When BaPt₄O₈ (barium platinum oxide) (No. 166) is calculated with SevenNet-l3i5 (machine-learned potential), the frequency of the lowest Γ-point optical mode (negative values denote imaginary frequencies) is 60.25 1/cm.

When CaPbMo2O8 (I-4) is calculated with PBEsol, the frequency of the lowest Γ-point optical mode (negative values denote imaginary frequencies) is 84.61 1/cm, the orientationally averaged electronic relative permittivity ε_r,∞ is 4.825, the photon energy at which the absorption coefficient reaches 10 μm⁻¹ is 2.932 eV, the optical reflectance for 589 nm light is 19.72 %, the real part of the complex refractive index at 589 nm is 2.598 and the Im(ñ) at 589 nm is 0.000.

When Hf₂VNiSi₄ (hafnium vanadium nickel silicide) (No. 25) is calculated with PET-OMat-S (machine-learned potential) (remark: doubtful: it relaxed to a cell whose proportions differ from the given one's by over 8%), the frequency of the lowest Γ-point optical mode (negative values denote imaginary frequencies) is 33.71 1/cm.

When Heusler VFe₂Al (+0.5% equibiaxial strain in (001)) is calculated with PBEsol, the frequency of the lowest Γ-point optical mode (negative values denote imaginary frequencies) is 231.0 1/cm.